First-principles data

| Compound | Space group | System | Method | Remark | Result |
|---|---|---|---|---|---|
| CoAu2CuSn2 | Immm | - | PBEsol+SOC | not the ground state | calculated band gap 0.00 eV |
| ReFePt | No. 156 | - | DFT-PBEsol | not the ground state | density of states within about 0.2 eV of the Fermi level 1.092 states/eV per atom; mean Fermi velocity 3.531 10⁵ m/s; spin polarisation near the Fermi level 0.23 %; shear modulus (Hill average) 138.7 GPa; Young's modulus (Hill average) 350.6 GPa; elastic constant C11 429.4 GPa |
| TaTiSiC3 | P3m1 | - | DFT-PBEsol | without LO-TO splitting | highest zone-center phonon 754 cm-1 |
| W<sub>3</sub>TeSe<sub>8</sub> | No. 166 | - | r2SCAN+rVV10 | - | volume 23.1 Å³/atom |
| Ca2In4SO7 | R3m | - | DFT-PBEsol | - | volume 15.0 Å³/atom |
| RbLiZnTe2 | P3m1 | - | mBJ+SOC | - | calculated smallest direct gap 1.660 eV |
| ZrAuCuSn | No. 47 | - | LDA+SOC | - | density of states within about 0.2 eV of the Fermi level 0.485 states/eV per atom; mean Fermi velocity 4.886 10⁵ m/s |
| D022 VPt<sub>3</sub> | No. 139 | +1.5% uniaxial strain along [110] | PET-OMat-S (machine-learned potential) | without LO-TO splitting | highest zone-center phonon 174 cm-1 |